Task: estimate the RPBE on r²SCAN geometries result for amorphous Ta50Si20N30 with one added K atom (largest-void insertion with ionic relaxation, mean of the per-site values) (remark: not checked against measurements; a learned potential made the glass).
Answer: insertion energy relative to bulk K 3.31 eV